compound & space group & functional & G [GPa] & Young's modulus E [GPa] & experimental value \\
\hline
YMn2O5 & Pbam & r2SCAN+U & 90 & 231 & - \\
SiSr$_{2}$Zn$_{3}$ & Fmmm & r2SCAN meta-GGA & 29 & 73 & - \\
cubic CuS$_{4}$Ti$_{2}$ & - & r2SCAN+rVV10 & 41 & 108 & - \\
rock-salt LaP & Fm-3m & r2SCAN meta-GGA & 48 & 118 & - \\
La$_{3}$Si$_{2}$ & P4/mbm & DFT (PBEsol) & 25 & 66 & - \\
TmFeO3 & Pnma & r2SCAN+U & 94 & 243 & - \\
B$_{4}$Mo$_{2}$Ti$_{3}$W & Amm2 & r2SCAN meta-GGA & 198 & 473 & - \\
wurtzite GaAs & P63mc & r2SCAN meta-GGA & 47 & 116 & GaAs (F-43m): Young's modulus 116 GPa; GaAs (phase not stated): shear modulus 46.6 GPa (isotropic average) \\
CsCl-type AuZn & - & r2SCAN meta-GGA & 23 & 64 & - \\
ordered Mg$_{0.5}$Hg$_{0.5}$Te & P$\bar{4}$m2 & r2SCAN+rVV10 & 13 & 35 & - \\
As$_{4}$CdIn$_{2}$Sn & I$\bar{4}$2m & r2SCAN meta-GGA & 27 & 70 & - \\
AlCuPt$_{2}$ & P4/mmm & r2SCAN meta-GGA & 92 & 242 & - \\
Mg$_{8}$Pt$_{2}$Sn & C2/m & r2SCAN meta-GGA & 26 & 69 & - \\
Eu$_{2}$Ga$_{3}$Ir & P6$_{3}$/mmc & r2SCAN meta-GGA & 50.1 & 124 & - \\
Co$_{8}$H & R$\bar{3}$m & r2SCAN meta-GGA & 106 & 270 & - \\
CaCrLaMoO$_{6}$ & Pc & r2SCAN+U & 85 & 220 & - \\